First-principles data

* L12 AlFe3 in Pm-3m: r²SCAN Fe-3d N(EF) per eV per Fe atom 0.37, Al-3p N(EF) per eV per Al atom 0.28
* orthorhombic BrCl4Pa in Pnnm: r2SCAN+rVV10 electron occupation of the 6d subshell per protactinium atom 2.5, electron occupation of the 5f subshell per protactinium atom 1.6, occupied Pa 5f band centre relative to the VBM -0.96 eV, electron occupation of the 4p subshell per bromine atom 5.2, occupied Br 4p band centre relative to the VBM -1.31 eV, electron occupation of the 3p subshell per chlorine atom 5.1
* RbV2IO8 in C2/m: r²SCAN energy separation ΔE to the next valence band 1.19 eV
* Cs2CrCl5 in P4/mmm: HSE06 calculated Eg^dir 3.08 eV
* monoclinic MnNbSe4V in Cm: r²SCAN dNN(Nb–Se) 2.52 Å, dNN(V–Se) 2.55 Å, dNN(Mn–Se) 2.62 Å
* Sr2AuAl6Si4 in R-3m: r²SCAN dNN(Al–Si) 2.52 Å, dNN(Au–Al) 2.58 Å, dNN(Sr–Si) 3.18 Å
* tetragonal La3N6Nb2 in I4/mmm: r²SCAN resistivity × MFP, worst axis 570 ×10⁻¹⁶ Ω m²
* hexagonal Au2Ga3Mg3Pt in P-62m: r²SCAN E_form -0.57 eV/atom